W/TaN/W via interface, bcc W(110) on both sides, with 11 atomic planes of Ta-terminated rock-salt TaN(111), stack listed bottom to top, 6:5:6 surface unit cells, maximum strain 1.3%, twist between close-packed rows of successive crystals 19° then 19° by PBEsol with spin–orbit coupling + Landauer transport (remark: the same calculation in r2SCAN missed its lab check on sharp joins of pure metals; an idealized interface) => RA 4.29 fΩ m², 1 − T̄ (T̄ = mean electron transmission probability) 76.2 %, areal Landauer conductance 0.1775 ×10¹⁵ S/m²